reaction NiO(tmeda)* → Ni(tmeda)* + O* on Ni(111), tmeda: tetramethylethylenediamine by rev-vdW-DF2 (remark: this method missed its lab check; the saddle has no imaginary mode on a rigid slab) -> E_a from the adsorbed reactant 0.07 eV
Sc–O bond cleavage in ScCl2(H2O)-OSc(OH)2(H2O) (a cluster model of Sc2O3) by H2O2 in aqueous solution with the reagent's O–O bond left intact, 3 further explicit waters, etchant at 1 mol/L, a path on which the metal first binds the new group by r2SCAN-D4/SMD//B3LYP-D4 (remark: this method missed its lab check; the change with temperature is unreliable; the metal has fewer neighbors than in many solids, so may react far more easily than its film; the metal may hold too few waters; ωB97M-V's barriers on metals are below measured ones; forms with a further bridge, which can be much lower, were left out) -> log10 of the pseudo-first-order Eyring rate constant per bond in s⁻¹ at 80 °C and 1 mol/L etchant 6.2
diamond cubic silicon, substitutional B adjacent to the Si self-interstitial, net spin 0 μB at charge +1 and 1 μB at charge 0 by hybrid DFT (HSE06) (remark: one charge is never the lowest (negative U); such energies were too low in their lab check) -> vertical optical transition energy for electron ionization at q = 0 0.87 eV, photon energy of vertical emission on hole capture at charge 0, if radiative 0.26 eV
rock salt ZnO with Li on 25% of the cation sites and Y on 25% of the cation sites, stress-free, one quasi-random Zn24Li12Y12O48 cell by HSE06 on r2SCAN+rVV10 geometries (remark: this method missed its lab check) -> calculated electronic band gap (counting any defect levels) 3.98 eV